Simulation summary

transition-state theory with Eckart tunneling on ωB97M-V//ωB97X-D3(BJ) run on vapor-phase conversion of WCl₆ to W(N(CH₃)₂)Cl₅ by ligand exchange with SiH₃N(CH₃)₂ (byproduct SiH₃Cl) (remark: not checked against measurements; part of the path wasn't followed, so the barrier may be higher) finished: base-10 logarithm of the limiting high-pressure rate constant k∞ in cm³ molecule⁻¹ s⁻¹ at 100 °C = -28.3, base-10 logarithm of the limiting high-pressure rate constant k∞ in cm³ molecule⁻¹ s⁻¹ at 200 °C = -25.7, base-10 logarithm of the limiting high-pressure rate constant k∞ in cm³ molecule⁻¹ s⁻¹ at 300 °C = -24.0, base-10 logarithm of the limiting high-pressure rate constant k∞ in cm³ molecule⁻¹ s⁻¹ at 400 °C = -22.7
DFT (r2SCAN) run on a-In-Ga-O (cation ratio In:Ga = 1:1), O atom (bonded to 3 In and 1 Ga; 2.88 Å from the defect) at an O vacancy holding one H (charge +1; as H on metal; the missing O was bonded to 3 In; nearest metals In at 2.0 Å, In at 2.1 Å, In at 2.5 Å, Ga at 3.2 Å and In at 3.5 Å) (remark: such values missed their lab check; a learned potential made the glass) finished: ¹⁷O quadrupolar coupling constant C_Q = 2.11 MHz, asymmetry parameter of the nuclear quadrupole interaction = 0.66
ωB97X-D3(BJ) run on gas-phase proton-transfer reaction TaF₅ + N₂H₄ → Ta(NH₂NH)F₄ + HF finished: Ta-N distance (new bond, first product) = 1.98 Å, MBO of the newly formed Ta–N bond in product 1 = 1.48, Ta Hirshfeld charge (first product) = 0.88 e, r_H–F (new bond in product 2) = 0.93 Å, H-F Mayer BO (bond formed, product 2) = 0.97
RPBE ΔSCF on r²SCAN+rVV10 geometries run on adsorbate-free Ir(111), surface Ir atom (bonded to 9 Ir, and to Cl of the adsorbate; level with the adsorbate-free surface's top heavy atom; one of 3 alike) beside reacted SiMe3Cl (split into C3H9Si (on Ir) and Cl (on Ir)), adsorbed at an areal density of 0.98/nm² (remark: its lab check passed, but had no case like this; other products may be lower) finished: Ir 4f7/2 core-electron binding energy (CEBE) from EF on a scale anchored to one measured line = 60.45 eV, Ir 4f7/2 chemical shift referenced to the substrate's own Ir 4f7/2 line = -0.36 eV
harmonic transition-state theory on optB88-vdW//rev-vdW-DF2 run on HCOOH(a) → CHOH(a) + O(a) on the Mo(110) surface with a preadsorbed chlorine density of 5.3 atoms/nm², 1.12 nm² of surface per periodic cell (remark: the same calculation in rev-vdW-DF2 missed its lab check on clean surfaces' barriers; the layer rearranges into a higher form than its reference, and a lower one may exist; the barrier may be too high, as the path starts above the reactants' lowest state) finished: log10 of the forward rate constant in s⁻¹ at 200 °C = 10.0, log10 of the forward rate constant in s⁻¹ at 300 °C = 10.6, log10 of the forward rate constant in s⁻¹ at 400 °C = 11.0
rev-vdW-DF2//r²SCAN+rVV10 run on adsorption structure of SiH₄ on bare, non-hydroxylated m-ZrO₂(1̄11), coverage 0.75 per nm², reacted: split into SiH3 (on O) and H (on Zr), 1 Si-H bond opened (remark: not checked against measurements; other products may be lower) finished: reactive adsorption energy from the gas (negative if exothermic) = -0.59 eV
r²SCAN+rVV10 run on atomic H adsorbed on Si0.5Ge0.5(100)-(2×1), with one Cl on each dimer atom, areal density of adsorbates: 0.82 nm⁻² (remark: one random arrangement of the alloy; a bond of the surface opens) finished: Q_Bader(adsorbate), net = -0.66 e, adsorption-induced vacuum level shift = -0.06 eV, absolute net spin population of the adsorbate from Hirshfeld analysis = 0.00 Bohr magnetons
PBEsol + Landauer transport run on sigma-3 [11̄0] tilt boundary joining the (552) plane of one bcc Nb grain to the (112) plane of the other (remark: the same calculation in r2SCAN missed its lab check) finished: RA product = 0.509 fΩ m², 1 − T̄ for electrons incident from the (552) grain (T̄ = mean transmission probability) = 48.9 %, 1 − T̄ for electrons incident from the (112) grain (T̄ = mean transmission probability) = 49.2 %, areal Landauer conductance = 0.9645 ×10¹⁵ S/m²
optB88-vdW//rev-vdW-DF2 run on AlBr(a) → Al(a) + Br(a) dissociation step on the W(110) facet (remark: this method puts whole depositions too far uphill) finished: energy of reaction with all species adsorbed separately = -0.27 eV
one-shot HSE06 on r²SCAN+rVV10 orbitals and geometries run on slab model of the orthorhombic Pca21 HfO₂ (010) surface (free-standing, 4 cation layers), polar axis [001], no adsorbates (remark: this method missed its lab check; it may have no barrier to the lower form; only metastable; the k-mesh can miss a band edge) finished: mean bulk-based ionization potential (IP) of the top and bottom surfaces = 8.61 eV
DFT (LDA) run on HfO₂ + 9.38 at.% Sr (cation basis), orthorhombic Pbca, antipolar, with 4.69% of O sites empty to balance the dopant charge, 0 GPa, Hf₂₉Sr₃O₆₁ quasirandom supercell, single configuration (remark: not checked against measurements) finished: computed E_gap (counting any defect levels) = 3.90 eV
G0W0@r²SCAN + r²SCAN relaxation energies run on GeSi3 (P-4m2), interstitial N, an ordered alloy (remark: a lower state may be missing; not converged with the cell's size; not checked against measurements) finished: ε(0/+) − Ev = 0.21 eV, ε(−/0) − Ev = 0.77 eV
ωB97M-V//ωB97X-D3(BJ) run on gas-phase dissociative ionization e⁻ + ZrCpCl2 → ZrCl2⁺ + Cp + 2 e⁻ (remark: not checked against measurements) finished: thermochemical reaction threshold ΔE(0 K) = 12.00 eV
DFT (r2SCAN) run on amorphous mixed oxide of indium, gallium and zinc in the atomic proportions 2:1:1, Zn atom (bonded to 3 O; to 4 O without the defect; 2.49 Å from the defect) at an O vacancy holding one H (charge +1; as H on metal; the missing O was bonded to 2 In and 2 Zn; nearest metals Zn at 2.0 Å, In at 2.2 Å, In at 2.2 Å, Zn at 2.5 Å and Zn at 3.5 Å) (remark: not checked against measurements; a learned potential made the glass; without the cell's charged background, about 0.2 eV higher per unit of positive charge; with the core hole its sign may differ) finished: Zn 1s binding energy shift without final-state effects, relative to the Zn average in the defect-free film = 1.19 eV, initial-state Zn 1s core-level shift (CLS) from the same atom's binding energy in the pristine structure = 1.00 eV
r²SCAN+rVV10 run on isolated Sc atom on suspended pristine graphene, adsorption site, 72-atom periodic sheet finished: work function on the side with the atom = 3.25 eV
r²SCAN on r²SCAN+rVV10 geometries run on 4H-SiC(0001):OH (all top Si atoms singly terminated), C atom (in C5H9N2, which has no bond to the surface; bonded to H, C and N; one of 2 alike) of reacted 1,3-dimethylimidazol-2-ylidene (turned into C5H9N2 (with H from the slab, with no bond to the surface)), adsorbed at an areal density of 1.02/nm² (remark: an idealized termination; other products may be lower) finished: net Bader charge of the carbon atom in the ground state = 0.42 e, Q_Bader of C (final state, incl. core-hole charge) = -0.77 e, ΔN_Bader of the adsorbate (core-hole state minus ground state, overestimates charge transfer) = 0.10
rev-vdW-DF2 run on SiH3N(CH3)2 adsorbed on Ni/Si-terminated NiSi(111) precovered with 1.7 CH2CHCH2 per nm², 1.16 nm² cell (remark: this method missed its lab check on clean surfaces; an adsorbed state may be short-lived; it may split as it lands; it binds differently on the clean surface) finished: coverage-induced change in adsorption energy from the clean surface (positive if weaker) = 0.29 eV
DFT (r2SCAN) run on amorphous InGaZnO₄ quenched at 3 K/ps, O atom (bonded to 1 In, 1 Ga and 2 Zn at 1.91 to 2.33 Å), sample 1, generated by quenching, no defect introduced (remark: such values missed their lab check; a learned potential made the glass) finished: ¹⁷O quadrupolar coupling constant C_Q = 3.67 MHz, asymmetry parameter of the nuclear quadrupole interaction = 0.68
optB88-vdW//rev-vdW-DF2 run on reaction Br2* → 2 Br* on Si-terminated hexagonal MoSi2(10-11) (remark: the same calculation in rev-vdW-DF2 missed its lab check; no saddle, as the path falls straight to the products; a reactant or product has no intact minimum) finished: energy of the highest point on the proposed path relative to the gas-phase reactant = -1.00 eV
DFT (r2SCAN) run on Al3Zr (I4/mmm), Ni on Al's site, the 4d Al site, D023 structure (remark: not checked against measurements) finished: defect formation energy relative to the lowest-energy Ni site at the Al-rich limit where a native defect becomes spontaneous = 1.24 eV, defect formation energy relative to the lowest-energy Ni site at the Zr-rich limit where a native defect becomes spontaneous = 0.31 eV, ΔEf relative to the most stable Ni site (midpoint chemical potentials) = 0.31 eV
PBEsol ΔSCF on r²SCAN+rVV10 geometries run on α-cristobalite SiO₂(101) surface with 4.9 single silanol groups per nm², C atom (in C4H12NOSi; bonded to 3 H and O) of the adsorbed product of the step O-SiMe2(NMe2)* + N2O → O-SiMe(NMe2)(OMe)* + N2 (earlier: SiMe2(NMe2)2 binds at O-H and loses NMe2 as HNMe2), adsorbed at an areal density of 0.61/nm² (remark: its lab check passed, but had no case like this; the product may have lower forms) finished: binding energy Eb of the carbon 1s level with respect to the vacuum level of the surface without adsorbates (calibrated to one measured line) = 292.27 eV
transition-state theory on PBEsol with r²SCAN+rVV10's prefactor run on single Si adatom on bare Si(100), with buckled dimers (p(2×2)) (remark: the same calculation in r2SCAN+rVV10 missed its lab check on barriers; probably depends on the cell's size) finished: hop frequency per pathway in the easiest direction at 25 °C = 48000 s⁻¹, hop frequency per pathway in the easiest direction at 100 °C = 2.1e+06 s⁻¹, hop frequency per pathway in the easiest direction at 250 °C = 1.5e+08 s⁻¹, hop frequency per pathway in the easiest direction at 400 °C = 1.6e+09 s⁻¹
PBE0-D3(BJ)/SMD//B3LYP-D4 run on silicon nitride wet-etch step in which aqueous HF with acetic acid breaks the Si-N bond of the model cluster Si(NH₂)₂F-NHSiH₃, extra explicit H2O: 3, etchant: 1 mol/L, preassociated, mechanism: associative (remark: this method missed its lab check; in ωB97M-V/SMD it lies below a neighboring minimum, so is no barrier from that side) finished: Gibbs free energy of the first transition state (Si-F bond formation) relative to the separated reactants at 25 °C = 9.3 kJ mol⁻¹, free energy of the hydrogen-transfer transition state TS2 with respect to the isolated reactants at 25 °C = -55.7 kJ mol⁻¹, free energy of the H-transfer transition state TS4 relative to the isolated reactants at 25 °C = -79.8 kJ mol⁻¹
r²SCAN+rVV10 run on initially bare Al(110), after adsorbing 13.3 O per nm², 0.90 nm² cell (remark: a rebuilt layer, which a real surface needn't reach) finished: no. of broken back bonds (whole cell) = 44
PW6B95-D3(BJ)//ωB97X-D3(BJ) run on gas-phase proton-transfer reaction WOCl₄ + N₂H₄ → WO(NH₂NH)Cl₃ + HCl (remark: the same calculation in ωB97M-V missed its lab check on activation energies) finished: singlet TS enthalpy relative to isolated reactants (T = 298 K) = -11.6 kJ mol⁻¹
rev-vdW-DF2 run on SiH₂N(CH₃)₂ on δ-Ni₂Si(100), Ni-terminated, in the b < a < c axis setting finished: shortest Si-Ni distance (adsorbate Si, surface Ni) = 2.22 Å, shortest H-Ni distance (adsorbate H, surface Ni) = 1.60 Å, C-N bond length of the adsorbed species = 1.46 Å, N-Si bond length of the adsorbed species = 1.71 Å, Si-H bond length of the adsorbed species = 1.69 Å
transition-state theory on rev-vdW-DF2//r²SCAN+rVV10 run on clean copper (111) surface, tetrakis(dimethylamido)hafnium adsorbed on a full inhibitor layer of acetylacetone (enol) (bound by Hacac → C5H7O2* + ½ H2; 2.7 per nm²), less one molecule per cell,, at a gas pressure of 10 Pa, in a 1.48 nm² simulation cell (remark: not checked against measurements; the inhibitors move aside, over an unknown barrier; with estimated vibrations) finished: log10 θ_mol,eq (fractional, non-reactive) at 250 °C = -11.7
HSE06 on r²SCAN geometries run on a-Ga-Zn-O (cation ratio Ga:Zn = 1:1), O atom (bonded to 2 Ga and 1 Zn; 3.25 Å from the defect) at interstitial H (charge +1; as a hydroxyl; nearest metals Ga at 2.4 Å, Ga at 2.5 Å, Ga at 2.5 Å, Zn at 2.6 Å and Zn at 2.7 Å) (remark: such values missed their lab check; a learned potential made the glass) finished: ¹⁷O quadrupolar coupling constant C_Q = 6.55 MHz
scalar-relativistic r²SCAN run on an isolated pair of neutral Al and W atoms, lowest electronic state found finished: energy spacing of the two most stable electronic configurations identified at an interatomic distance of 1.8 Å = 0.13 eV, energy spacing of the two most stable electronic configurations identified at an interatomic distance of 2 Å = 0.25 eV, energy spacing of the two most stable electronic configurations identified at an interatomic distance of 2.2 Å = 0.10 eV, energy spacing of the two most stable electronic configurations identified at an interatomic distance of 2.4 Å = 0.27 eV
HSE06-D3(BJ)//r²SCAN+rVV10 run on GaN(10-10), with one OH on each top Ga and one H on each top N, etch step *Ga + *NH2 + HF(g) → *Ga-F + NH3(g) (HF turning NH2 into NH3; once the site has reacted with 1 HF), 0.99 nm² cell finished: computed initial thin-slab band gap including surface states = 3.84 eV, E_HOMO (slab, before reaction, vs. vacuum) = -7.45 eV, E_LUMO − E_vac of the slab before reaction = -3.60 eV, computed thin-slab band gap including surface states after the reaction step and removal of any gaseous product = 3.83 eV, E_HOMO − E_vac of the slab (after the step, any gaseous product desorbed) = -7.52 eV, E_LUMO − E_vac of the slab (after the step, any gaseous product desorbed) = -3.69 eV
optB88-vdW//r²SCAN+rVV10 run on OH-terminated amorphous Al₂O₃ (7.2 OH nm⁻²), HfCl4 adsorbed on a full inhibitor layer of butylphosphonic acid (bound by BuPO3H2 + OH* → PC4H10O3* + H2O; 5.4 per nm²), less one molecule per cell,, cell footprint 1.11 nm² (remark: not checked against measurements; it binds more strongly between the inhibitors; one patch of a glass that a learned potential made; the reference layer relaxed to a lower form; the slab has a lower form) finished: energy of molecular adsorption, with negative values meaning bound = -0.93 eV
r²SCAN+rVV10 run on one Ca atom on free-standing monolayer 1H-MoS2 with O in place of one S of the upper face, at the transition state for passing through finished: r_min(Ca–S) = 2.46 Å, sheet distortion energy (E_dist) = 7.46 eV